Computed values

DFT-r2SCAN predicts that Sr$_{2}$ZnGa$_{3}$ [Fmmm] has a resistivity times mean free path along worst axis of 33.6 ×10⁻¹⁶ Ω m².

DFT-r2SCAN gives Mo8P5 [Pm] a permittivity at 633 nm (ε1) of 4.1 and a permittivity at 633 nm (ε2) of 25.

r²SCAN+U gives CrNb$_{2}$O$_{6}$ [C2/m] a density of 4.94 g/cm³.

DFT-r2SCAN gives Sr$_{3}$Cu$_{3}$Zn$_{8}$ [Immm] an electrons per atom (filled shells, Cu 3d) of 9.8, a band centre from the Fermi level (filled shells, Cu 3d) of -3.04 eV, an electrons per atom (filled shells, Zn 3d) of 10 and a band centre from the Fermi level (filled shells, Zn 3d) of -7.42 eV.

DFT-r2SCAN predicts that NiRhPd$_{2}$ [Cm] has a nearest neighbours (Ni–Rh) of 2.58 Å, a nearest neighbours (Ni–Pd) of 2.64 Å and a nearest neighbours (Rh–Pd) of 2.65 Å.

r²SCAN+U predicts that MnNb$_{3}$O$_{6}$ [C2/m] has a hole mass (at 3° from a) of 1.4 m_e, a hole mass (along b) of 4.1 m_e and a hole mass (at 3° from the normal to the ab plane) of 9.7 m_e.

DFT-r2SCAN predicts that Cu$_{3}$POSe$_{3}$ [Cm] has a field gradient Vzz (P) of -2.34 ×10²¹ V/m², a field gradient's asymmetry (P) of 0.16, a field gradient Vzz (O) of 9.05 ×10²¹ V/m², a field gradient's asymmetry (O) of 0.46, a quadrupole coupling size (O) of 5.60 MHz and a highest NQR line (O) of 1.62 MHz.

r²SCAN+rVV10 gives La$_{8}$As$_{3}$TeSe$_{4}$ [R$\bar{3}$m] a resistivity times mean free path along worst axis of 25.8 ×10⁻¹⁶ Ω m².